Calculated properties

When Cu7HfEu in C2/m is calculated with PBE+U, the largest spin moment on one atom is 6.710 μB.